| Formula | Functional | Remark | E$_m$(C_i) along [1$\bar{1}$0] [eV] | E$_m$(C_i) along [33$\bar{2}$] [eV] |
|---|---|---|---|---|
| C transport along the Σ11 (113)/[1$\bar{1}$0] symmetric tilt grain boundary in face-centred cubic Cu | r2SCAN meta-GGA | this method missed its lab check | 1.34 | 1.42 |